Computed values

With DFT (r2SCAN), we obtain for hexagonal Ta2AlC (P63/mmc, No. 194) a bulk modulus K of 205 GPa. Experiment gives it a bulk modulus of 251 GPa (MAX phase).
With DFT (r2SCAN), we obtain for cubic Ta (elemental tantalum) (Im-3m, No. 229) a bulk modulus K of 201 GPa. Experimentally, it has a bulk modulus of 191 GPa (bcc).
With DFT (r2SCAN), we obtain for ZrC (Fm-3m) a bulk modulus K of 230 GPa. Measurements on ZrC (Fm-3m) find a bulk modulus of 226 GPa (initial value from lattice parameter compression, shock-based marker pressure scale, high-pressure X-ray diffraction).
Calculations on Ta2N (P-31m) with DFT (r2SCAN) yield a bulk modulus K of 298 GPa. Experimentally, Ta2N (phase not stated) has a bulk modulus of 360 GPa.